Q: What does HSE06 ΔSCF on r²SCAN+rVV10 geometries give for an F atom (bonded to Ge; accepting an H bond from O; one of 3 alike) of intact adsorbed GeF4 on α-cristobalite SiO₂(101) surface with 4.9 single silanol groups per nm² (adsorbate coverage of 0.61 per nm²) (remark: its lab check passed, but had no case like this; at best metastable, as a reacted form is lower)?
A: The core-level F 1s binding energy (from the vacuum level of the adsorbate-free surface, calibrated to one measured line) is 692.15 eV.

Q: What does RPBE ΔSCF on r²SCAN+rVV10 geometries give for an F atom (in F3S; bonded to S; F-S 1.63 Å) of reacted SF6 (split into F3S (on O) and 3 × F (on Mo)) on Mo(110)-(2×1)-O (θ = 1/2, 3-fold hollow sites) (adsorbate coverage of 0.89 per nm²) (remark: its lab check passed, but had no case like this; other products may be lower)?
A: The core-level F 1s binding energy (from the Fermi level, calibrated to one measured line) is 686.22 eV.